DFT results

Task: estimate the r2SCAN result for a Zn atom (bonded to 4 O; 3.98 Å from the defect) at interstitial H (charge -1; as a hydroxyl; nearest metals Ga at 2.4 Å, Ga at 2.5 Å, Zn at 2.5 Å, Ga at 2.8 Å and In at 2.8 Å) in amorphous InGaZnO4 (cooled at 3 K/ps) (remark: not checked against measurements; a learned potential made the glass; the structure isn't a minimum in HSE06; metals trap two of the electrons, and in HSE06 such forms are almost never as stable as charge +1; includes a lasting rearrangement of the glass; without the cell's charged background, about 0.2 eV higher per unit of positive charge; with the core hole its sign may differ).
Answer: initial-state contribution to the Zn 1s binding energy shift from the average over Zn atoms in the defect-free film 0.23 eV and initial-state Zn 1s core-level shift (CLS) from the same atom's binding energy in the pristine structure 0.11 eV